compound, method, remark, thermochemical threshold at 0 K [eV]
electron-impact fragmentation of SeHCl gas into the cation SeCl⁺ and the atomic anion H⁻, r2SCAN-D4//ωB97X-D3(BJ), not checked against measurements, 11.50